We ran PBEsol on Ru substituting for Fe in Ti2FeIr (P4/mmm) (1 in 8) and found that its electronic density of states near the Fermi level (within about 0.4 eV) is 0.780 states/eV per atom, its spin polarisation of the electronic states near the Fermi level is 30.05 %, its net μ_spin per cell is 4.583 μB and its maximum site-projected spin moment is 0.986 μB.
When Ge3Ga2Si31 (Cm, No. 8) (short dopant–dopant distance) is calculated with HSE06, the theoretical largest spacing between adjacent energy levels near the Fermi level is 0.358 eV and the theoretical energy gap between occupied and unoccupied states is 0.000 eV.
We ran r2SCAN on NbMo3Co3 (P-6m2) and found that its calculated density is 9.852 g/cc, its average nearest-neighbour interatomic distance is 2.463 Å, its lattice parameter a is 4.776 Å, its length of lattice vector c is 4.757 Å, its mean bond length at the Mo site for 14-fold coordination is 2.792 Å and its mean bond length at the Nb site for 14-fold coordination is 2.842 Å.
When the RbNbS3 (010) surface (Cmc2_1, No. 36) (12.1-Å-thick slab) is calculated with GAM (remark: doubtful: it includes the strain energy of another functional's geometry), the E_surf is 0.1 J/m^2.
When the (110) surface of GaVO4 (Cmcm) (9.2 Å film) is calculated with HSE06, the ionization energy is 5.0 eV.
When a Ru-on-Au substitution (Ru(Au)) in purple gold (AuAl2) (1 out of 8) is calculated with r2SCAN, the lattice parameter a is 5.999 Å, the avg. dopant–NN distance (8 neighbors) is 2.495 Å and the relative change in volume per atom is -0.428 %.
We ran PBEsol on a neutral O interstitial in Ti5O (C2/c) (36-atom cell) and found that its electronic density of states near the Fermi level (within about 0.4 eV) is 0.821 states/eV per atom.
We ran r2SCAN on the Hf10Ga6C (11-20) surface (P-31m, No. 162) (7.9-Å-thick slab) and found that its work function φ is 4.5 eV.
When AlGaTe2 (Cm, No. 8) is calculated with r2SCAN+rVV10 (remark: doubtful), the electron effective mass is 0.27 mₑ.
We ran r2SCAN+D3(BJ)-ATM on a neutral missing C atom (v(C)) (site 1 of 4) in HfTi5C3 (C2/m, No. 12) (periodic cell with 36 atoms) and found that its electronic density of states near the Fermi level (within about 0.4 eV) is 0.651 states/eV per atom.
We ran PBEsol on MnFeAs (P-62m, No. 189) and found that its magnetic moment per atom is 1.4 μB/atom.
We ran r2SCAN on a Ga-on-In substitution (Ga(In)) in a sheet of indium monosulfide (1 out of 18) and found that its lattice parameter a is 3.872 Å, its thickness excluding van der Waals radii is 5.167 Å, its avg. dopant–NN distance (4 neighbors) is 2.425 Å and its relative change in area per atom is -0.837 %.
When F substituting for O (next to 1 Nb and 2 Ru) in RuNbO4 (P-421m) (1 in 16) is calculated with r2SCAN, the lattice parameter a is 4.817 Å, the length of lattice vector c is 5.802 Å, the avg. dopant–NN distance (3 neighbors) is 2.112 Å and the relative change in volume per atom is 1.331 %.
We ran r2SCAN+D3(BJ) on Ti4N4SO (Cm, No. 8) (remark: doubtful: it includes the strain energy of another functional's geometry) and found that its alloy formation enthalpy from the Cmc21 parent compounds Ti2N2O and Ti2N2S is -1.910 meV/atom.
We ran r2SCAN on Si substituting for Al (next to 4 Al, 2 Mo and 6 Ti) in Ti4MoAl3 (Cm) (1 in 15) and found that its electronic density of states near the Fermi level (within about 0.4 eV) is 0.770 states/eV per atom.
We ran PBEsol on the HfTaNb (100) surface (I4mm, No. 107) (6.7-Å-thick slab) and found that its E_surf is 2.4 J/m^2.